Relaxed structures from a DFT study of CH3NH adsorbed on Al/Ru-terminated RuAl(110)

They can include metastable forms and reference structures, such as a clean host or a free molecule. Learned potentials proposed many of the starting structures, and made any amorphous part.

A slab (Al32CH4NRu32), relaxed in rev-vdW-DF2 with the first 32 atoms held:
70
Lattice="10.3674 0 0 -3.4558 9.7744 0 0 0 22.5" pbc="T T F"
Ru 0.864 1.222 6
Al 3.456 1.222 6
Ru 6.048 1.222 6
Al 8.639 1.222 6
Al 0 3.665 6
Ru 2.592 3.665 6
Al 5.184 3.665 6
Ru 7.776 3.665 6
Ru -0.864 6.109 6
Al 1.728 6.109 6
Ru 4.32 6.109 6
Al 6.912 6.109 6
Al -1.728 8.553 6
Ru 0.864 8.553 6
Al 3.456 8.553 6
Ru 6.048 8.553 6
Al 0 0 8.116
Ru 2.592 0 8.116
Al 5.184 0 8.116
Ru 7.776 0 8.116
Ru -0.864 2.444 8.116
Al 1.728 2.444 8.116
Ru 4.32 2.444 8.116
Al 6.912 2.444 8.116
Al -1.728 4.887 8.116
Ru 0.864 4.887 8.116
Al 3.456 4.887 8.116
Ru 6.048 4.887 8.116
Ru -2.592 7.331 8.116
Al 0 7.331 8.116
Ru 2.592 7.331 8.116
Al 5.184 7.331 8.116
Ru 0.877 1.215 10.206
Al 3.461 1.23 10.211
Ru 6.052 1.215 10.215
Al 8.64 1.237 10.201
Al -0.016 3.648 10.212
Al 5.169 3.65 10.212
Ru 2.579 3.668 10.205
Ru 7.763 3.69 10.245
Al 1.738 6.127 10.198
Ru 4.336 6.105 10.203
Al 6.922 6.142 10.23
Al -1.745 8.534 10.209
Al 3.449 8.547 10.211
Ru 0.857 8.564 10.198
Ru 6.039 8.567 10.205
Ru -0.865 6.094 10.252
Ru 7.773 0.022 12.294
Al 1.729 2.404 12.342
Ru 4.306 2.417 12.315
Ru 9.511 2.386 12.307
Al 6.901 2.463 12.336
Ru 0.942 4.852 12.266
Al 3.481 4.879 12.336
Ru 5.994 4.913 12.274
Al 0.044 7.33 12.291
Ru 2.596 7.325 12.306
Al 5.168 7.369 12.31
Ru -0.865 9.75 12.282
Al 6.917 9.725 12.328
Al -1.629 4.816 12.441
Ru 7.76 7.302 12.396
Al 1.726 9.762 12.351
N 8.275 5.911 13.987
H 6.394 4.941 14.357
H -1.301 6.266 14.533
C 7.212 5.479 14.908
H 6.739 6.326 15.428
H 7.592 4.752 15.647

A slab (Al32CH4NRu32), relaxed in rev-vdW-DF2 with the first 32 atoms held:
70
Lattice="10.3674 0 0 -3.4558 9.7744 0 0 0 22.5" pbc="T T F"
Ru 0.864 1.222 6
Al 3.456 1.222 6
Ru 6.048 1.222 6
Al 8.639 1.222 6
Al 0 3.665 6
Ru 2.592 3.665 6
Al 5.184 3.665 6
Ru 7.776 3.665 6
Ru -0.864 6.109 6
Al 1.728 6.109 6
Ru 4.32 6.109 6
Al 6.912 6.109 6
Al -1.728 8.553 6
Ru 0.864 8.553 6
Al 3.456 8.553 6
Ru 6.048 8.553 6
Al 0 0 8.116
Ru 2.592 0 8.116
Al 5.184 0 8.116
Ru 7.776 0 8.116
Ru -0.864 2.444 8.116
Al 1.728 2.444 8.116
Ru 4.32 2.444 8.116
Al 6.912 2.444 8.116
Al -1.728 4.887 8.116
Ru 0.864 4.887 8.116
Al 3.456 4.887 8.116
Ru 6.048 4.887 8.116
Ru -2.592 7.331 8.116
Al 0 7.331 8.116
Ru 2.592 7.331 8.116
Al 5.184 7.331 8.116
Ru 0.869 1.214 10.204
Ru 6.043 1.232 10.198
Al 8.64 1.221 10.211
Al -0.009 3.672 10.207
Ru 2.601 3.663 10.204
Al 5.184 3.669 10.203
Ru 7.771 3.664 10.213
Ru -0.864 6.114 10.213
Al 1.729 6.109 10.211
Ru 4.32 6.105 10.213
Al 6.912 6.109 10.228
Al 3.465 8.546 10.208
Al -1.731 8.551 10.203
Ru 0.853 8.554 10.198
Ru 6.051 8.553 10.213
Al 3.455 1.222 10.283
Al 1.646 2.501 12.236
Al 1.808 9.718 12.223
Al 0.02 0.025 12.341
Al 6.886 2.416 12.342
Ru 9.471 2.455 12.298
Ru 6.011 4.833 12.311
Ru 0.842 4.914 12.298
Al 3.439 4.86 12.341
Al 8.602 4.914 12.344
Ru 2.611 7.309 12.3
Al 5.222 7.303 12.345
Ru -2.553 7.384 12.311
Al 0.018 7.365 12.342
Ru 4.347 9.764 12.3
Ru 2.621 0.055 12.488
Ru 4.277 2.398 12.488
N 3.46 1.219 14.032
H 4.213 0.687 14.482
H 1.82 2.377 14.762
C 2.664 1.782 15.145
H 2.255 0.97 15.768
H 3.292 2.438 15.768

A slab (Al32CH4NRu32), relaxed in rev-vdW-DF2 with the first 32 atoms held:
70
Lattice="10.3674 0 0 -3.4558 9.7744 0 0 0 22.5" pbc="T T F"
Ru 0.864 1.222 6
Al 3.456 1.222 6
Ru 6.048 1.222 6
Al 8.639 1.222 6
Al 0 3.665 6
Ru 2.592 3.665 6
Al 5.184 3.665 6
Ru 7.776 3.665 6
Ru -0.864 6.109 6
Al 1.728 6.109 6
Ru 4.32 6.109 6
Al 6.912 6.109 6
Al -1.728 8.553 6
Ru 0.864 8.553 6
Al 3.456 8.553 6
Ru 6.048 8.553 6
Al 0 0 8.116
Ru 2.592 0 8.116
Al 5.184 0 8.116
Ru 7.776 0 8.116
Ru -0.864 2.444 8.116
Al 1.728 2.444 8.116
Ru 4.32 2.444 8.116
Al 6.912 2.444 8.116
Al -1.728 4.887 8.116
Ru 0.864 4.887 8.116
Al 3.456 4.887 8.116
Ru 6.048 4.887 8.116
Ru -2.592 7.331 8.116
Al 0 7.331 8.116
Ru 2.592 7.331 8.116
Al 5.184 7.331 8.116
Ru 0.85 1.226 10.214
Al 3.436 1.188 10.199
Ru 6.034 1.236 10.202
Al 8.631 1.21 10.209
Al 0.018 3.675 10.206
Al 5.223 3.699 10.226
Ru 7.797 3.661 10.21
Ru -0.873 6.122 10.206
Al 1.718 6.082 10.212
Al 6.901 6.088 10.202
Ru 0.877 8.536 10.204
Ru 6.063 8.549 10.198
Al -1.718 8.564 10.211
Al 3.474 8.569 10.196
Ru 2.627 3.657 10.255
Ru 4.304 6.104 10.254
Ru 4.332 2.389 12.223
Al 5.171 0.012 12.337
Ru 7.766 0.007 12.309
Ru -0.858 2.441 12.291
Al 1.723 2.435 12.346
Al 6.929 2.448 12.315
Ru 0.822 4.878 12.316
Al 8.609 4.874 12.332
Al -0.034 7.32 12.344
Ru 7.758 7.316 12.276
Ru 2.541 7.387 12.263
Al 5.171 7.372 12.293
Ru -0.877 9.761 12.323
Al 6.904 9.762 12.349
Ru 6.043 4.882 12.402
Al 3.373 4.95 12.469
N 4.573 4.813 13.998
H 4.642 3.865 14.387
H 4.341 6.773 14.78
C 4.59 5.759 15.134
H 5.58 5.796 15.614
H 3.834 5.47 15.884

A slab (Al32CH4NRu32), relaxed in rev-vdW-DF2 with the first 32 atoms held:
70
Lattice="10.3674 0 0 -3.4558 9.7744 0 0 0 22.5" pbc="T T F"
Ru 0.864 1.222 6
Al 3.456 1.222 6
Ru 6.048 1.222 6
Al 8.639 1.222 6
Al 0 3.665 6
Ru 2.592 3.665 6
Al 5.184 3.665 6
Ru 7.776 3.665 6
Ru -0.864 6.109 6
Al 1.728 6.109 6
Ru 4.32 6.109 6
Al 6.912 6.109 6
Al -1.728 8.553 6
Ru 0.864 8.553 6
Al 3.456 8.553 6
Ru 6.048 8.553 6
Al 0 0 8.116
Ru 2.592 0 8.116
Al 5.184 0 8.116
Ru 7.776 0 8.116
Ru -0.864 2.444 8.116
Al 1.728 2.444 8.116
Ru 4.32 2.444 8.116
Al 6.912 2.444 8.116
Al -1.728 4.887 8.116
Ru 0.864 4.887 8.116
Al 3.456 4.887 8.116
Ru 6.048 4.887 8.116
Ru -2.592 7.331 8.116
Al 0 7.331 8.116
Ru 2.592 7.331 8.116
Al 5.184 7.331 8.116
Ru 0.877 1.219 10.204
Al 3.472 1.24 10.212
Ru 6.061 1.197 10.246
Al 8.654 1.239 10.212
Al 5.183 3.65 10.201
Al -0.005 3.657 10.211
Ru 2.579 3.672 10.206
Ru 7.771 3.673 10.215
Ru -0.857 6.097 10.198
Al 1.745 6.128 10.209
Ru 4.329 6.094 10.204
Al 6.919 6.116 10.211
Al -1.738 8.534 10.198
Al 3.444 8.519 10.23
Ru 6.031 8.558 10.203
Ru 0.865 8.568 10.252
Ru 2.514 0.035 12.266
Al 10.343 0.008 12.335
Al 6.921 2.425 12.336
Ru -0.85 2.47 12.316
Al 1.726 2.483 12.342
Ru 4.311 2.501 12.308
Ru 0.866 4.912 12.282
Al 3.451 4.936 12.328
Ru 6.05 4.866 12.294
Al -0.044 7.332 12.291
Al 5.199 7.293 12.31
Ru 7.771 7.337 12.307
Ru 4.373 9.75 12.272
Al 5.084 0.07 12.441
Al -1.725 4.9 12.35
Ru 2.608 7.359 12.397
N 2.094 8.751 13.987
H 3.969 9.729 14.356
H 1.303 8.396 14.535
C 3.158 9.183 14.908
H 3.637 8.336 15.421
H 6.231 0.129 15.651
